First-principles data

Within PET-OMat-S (machine-learned potential), Zr3CoNi2Si3 [P-62m] is found to have a stiffness matrix element C44 of 98.21 GPa, a ν_VRH of 0.281, an isotropic aggregate V_P of 6.258 km s⁻¹, a transverse elastic wave velocity in the polycrystal of 3.452 km s⁻¹ and a θ_D from elastic constants of 466.1 K.
Within r2SCAN+rVV10, MnCd3Se4 [P-42m] (on the lattice of MnHg3Se4) is found to have a total magnetic moment per atom of 0.00 μB per atom.
Within r2SCAN+SOC, CsKBr2 [R-3m] is found to have a directionally averaged hole effective mass (harmonic mean) of 1.536 m₀.
Within GGA-PBEsol, Na2ThP2 [P-3m1] (+4.5% strain along [0001], no Poisson relaxation) is found to have an elastic strain energy of 7.555 meV per atom and a longitudinal stress in uniaxial tension (+) or compression (−) of 1.989 GPa.
MgTe [F-43m] ((001)-plane biaxial strain: +2.4%, cell clamped out of plane) was studied in LDA (VWN), where its calculated band gap equals 1.94 eV. Measurements on unstrained MgTe (zincblende, F-43m) find a band gap of 3.4 eV (direct, low temperature).
Within LAK, cubic antiperovskite Mg3NSb ((001)-plane biaxial strain: +1.6%, cell clamped out of plane) is found to have an elastic strain energy of 4.737 meV per atom and a mean in-plane normal stress in the tension-positive convention of 3.030 GPa.
Within TPSS, CaAl2Se3S [Ccc2] is found to have a CBM effective mass of 0.47 m₀.
CsCaIrH6 [F-43m] was studied in r²SCAN, where its volume per atom equals 14.4 Å^3/atom.
CaZr2Ni2 [I4/mmm] (lattice parameters set to CaZr2Ir2 values) was studied in GGA-PBEsol (remark: without LO-TO splitting), where its highest phonon wavenumber at q = 0 (without LO–TO splitting) equals 203 1/cm.
Within optB88-vdW, NiBiTe [P3m1] is found to have a density of states N(E) averaged over approximately E_F ± 0.4 eV of 0.460 states/eV per atom.
Within mBJ, LiBa2AgP2 [P-6m2] is found to have a CBM effective mass of 0.51 m₀.
TiNbRu4Rh2Al4 [C2/m] was studied in r²SCAN, where its average distance between Ti and its 8 nearest neighbours equals 2.619 Å and its average distance between Nb and its 8 nearest neighbours equals 2.623 Å.